La$_{2}$Ir$_{4}$ZnGe$_{3}$ (space group P-4m2) / r²SCAN / Im ε$_{inter}$ at ħω = 3 eV 15 / Im ε$_{inter}$ at ħω = 5 eV 8.5
V3B4 (space group Immm) / r²SCAN / Im ε$_{inter}$ at ħω = 0.5 eV 38 / Im ε$_{inter}$ at ħω = 0.75 eV 29 / Im ε$_{inter}$ at ħω = 1 eV 33 / Im ε$_{inter}$ at ħω = 1.25 eV 27 / Im ε$_{inter}$ at ħω = 1.5 eV 24 / Im ε$_{inter}$ at ħω = 2 eV 24
La3Rh4Ga4 (space group C2/m) / r²SCAN / Im ε$_{inter}$ at ħω = 3 eV 14 / Im ε$_{inter}$ at ħω = 5 eV 5.7
SrCa$_{2}$Zn$_{2}$Si$_{2}$ (space group R-3m) / r2SCAN+rVV10 / Im ε$_{inter}$ at ħω = 3 eV 8.7 / Im ε$_{inter}$ at ħω = 5 eV 6.3
CaHf$_{2}$P$_{3}$ (space group P-3m1) / r²SCAN / Im ε$_{inter}$ at ħω = 0.5 eV 5.0 / Im ε$_{inter}$ at ħω = 0.75 eV 8.4 / Im ε$_{inter}$ at ħω = 1 eV 11 / Im ε$_{inter}$ at ħω = 1.25 eV 24 / Im ε$_{inter}$ at ħω = 1.5 eV 11 / Im ε$_{inter}$ at ħω = 2 eV 5.0
Pd$_{15}$Sn$_{4}$Te (space group P4/mmm) / r²SCAN / Im ε$_{inter}$ at ħω = 3 eV 11 / Im ε$_{inter}$ at ħω = 5 eV 6.0
Fe$_{3}$Co$_{4}$Ge$_{2}$ (space group P-3m1) / r²SCAN / Im ε$_{inter}$ at ħω = 3 eV 15 / Im ε$_{inter}$ at ħω = 5 eV 7.4
TiNiRhSn (space group F-43m) / r²SCAN / Im ε$_{inter}$ at ħω = 0.5 eV 28 / Im ε$_{inter}$ at ħω = 0.75 eV 39 / Im ε$_{inter}$ at ħω = 1 eV 21 / Im ε$_{inter}$ at ħω = 1.25 eV 17 / Im ε$_{inter}$ at ħω = 1.5 eV 22 / Im ε$_{inter}$ at ħω = 2 eV 21
Rh5Ir6Cu (space group Immm) / r²SCAN / Im ε$_{inter}$ at ħω = 3 eV 16 / Im ε$_{inter}$ at ħω = 5 eV 4.5
ordered IrSn$_{0.25}$Si$_{0.75}$ (space group Pm) / r²SCAN / Im ε$_{inter}$ at ħω = 3 eV 16 / Im ε$_{inter}$ at ħω = 5 eV 11
La2Au3Ga4Ge (space group P-4m2) / r²SCAN / Im ε$_{inter}$ at ħω = 0.5 eV 76 / Im ε$_{inter}$ at ħω = 0.75 eV 42 / Im ε$_{inter}$ at ħω = 1 eV 39 / Im ε$_{inter}$ at ħω = 1.25 eV 24 / Im ε$_{inter}$ at ħω = 1.5 eV 22 / Im ε$_{inter}$ at ħω = 2 eV 20
Ti3CoPd2 (space group P4/mmm) / r²SCAN / Im ε$_{inter}$ at ħω = 0.5 eV 75 / Im ε$_{inter}$ at ħω = 0.75 eV 55 / Im ε$_{inter}$ at ħω = 1 eV 39 / Im ε$_{inter}$ at ħω = 1.25 eV 29 / Im ε$_{inter}$ at ħω = 1.5 eV 20 / Im ε$_{inter}$ at ħω = 2 eV 14
La$_{3}$IrIn$_{3}$Si$_{2}$ (space group P-62m) / r²SCAN / Im ε$_{inter}$ at ħω = 0.5 eV 12 / Im ε$_{inter}$ at ħω = 0.75 eV 9.2 / Im ε$_{inter}$ at ħω = 1 eV 16 / Im ε$_{inter}$ at ħω = 1.25 eV 21 / Im ε$_{inter}$ at ħω = 1.5 eV 30 / Im ε$_{inter}$ at ħω = 2 eV 23
Y$_{3}$IrZn$_{3}$ (space group C2/m) / r²SCAN / Im ε$_{inter}$ at ħω = 0.5 eV 83 / Im ε$_{inter}$ at ħω = 0.75 eV 49 / Im ε$_{inter}$ at ħω = 1 eV 37 / Im ε$_{inter}$ at ħω = 1.25 eV 25 / Im ε$_{inter}$ at ħω = 1.5 eV 18 / Im ε$_{inter}$ at ħω = 2 eV 14
Ca$_{2}$MgPt$_{2}$Al$_{3}$ (space group Cm) / r²SCAN / Im ε$_{inter}$ at ħω = 0.5 eV 81 / Im ε$_{inter}$ at ħω = 0.75 eV 39 / Im ε$_{inter}$ at ħω = 1 eV 29 / Im ε$_{inter}$ at ħω = 1.25 eV 23 / Im ε$_{inter}$ at ħω = 1.5 eV 21 / Im ε$_{inter}$ at ħω = 2 eV 8.9
Mg$_{2}$PtAl$_{3}$ (space group P6$_{3}$/mmc) / r²SCAN / Im ε$_{inter}$ at ħω = 3 eV 15 / Im ε$_{inter}$ at ħω = 5 eV 5.8
TiNiPdPt (space group I-4m2) / r²SCAN / Im ε$_{inter}$ at ħω = 3 eV 25 / Im ε$_{inter}$ at ħω = 5 eV 7.5
ordered MnFeNiGa$_{0.5}$Al$_{0.5}$ (space group P-4m2) / r²SCAN / Im ε$_{inter}$ at ħω = 3 eV 15 / Im ε$_{inter}$ at ħω = 5 eV 7.2
AgAu$_{5}$Zn$_{6}$ (space group Immm) / r²SCAN / Im ε$_{inter}$ at ħω = 0.5 eV 68 / Im ε$_{inter}$ at ħω = 0.75 eV 26 / Im ε$_{inter}$ at ħω = 1 eV 11 / Im ε$_{inter}$ at ħω = 1.25 eV 6.1 / Im ε$_{inter}$ at ħω = 1.5 eV 4.5 / Im ε$_{inter}$ at ħω = 2 eV 10
Rh$_{2}$CoAl (space group P4/mmm) / r²SCAN / Im ε$_{inter}$ at ħω = 3 eV 17 / Im ε$_{inter}$ at ħω = 5 eV 5.6
Sn4Te3S (space group R-3m) / r2SCAN+rVV10 / Im ε$_{inter}$ at ħω = 3 eV 17 / Im ε$_{inter}$ at ħω = 5 eV 2.9
Ta$_{8}$CN$_{7}$ (space group Fm-3m) / r²SCAN / Im ε$_{inter}$ at ħω = 0.5 eV 226 / Im ε$_{inter}$ at ħω = 0.75 eV 112 / Im ε$_{inter}$ at ħω = 1 eV 48 / Im ε$_{inter}$ at ħω = 1.25 eV 25 / Im ε$_{inter}$ at ħω = 1.5 eV 15 / Im ε$_{inter}$ at ħω = 2 eV 9.0
LaAu$_{4}$Sn$_{6}$ (space group I-42m) / r²SCAN / Im ε$_{inter}$ at ħω = 0.5 eV 78 / Im ε$_{inter}$ at ħω = 0.75 eV 77 / Im ε$_{inter}$ at ħω = 1 eV 62 / Im ε$_{inter}$ at ħω = 1.25 eV 53 / Im ε$_{inter}$ at ħω = 1.5 eV 39 / Im ε$_{inter}$ at ħω = 2 eV 28
Li$_{2}$Mg$_{2}$NiIrSn$_{2}$ (space group P-4m2) / r²SCAN / Im ε$_{inter}$ at ħω = 0.5 eV 70 / Im ε$_{inter}$ at ħω = 0.75 eV 22 / Im ε$_{inter}$ at ħω = 1 eV 9.5 / Im ε$_{inter}$ at ħω = 1.25 eV 5.1 / Im ε$_{inter}$ at ħω = 1.5 eV 4.9 / Im ε$_{inter}$ at ħω = 2 eV 8.5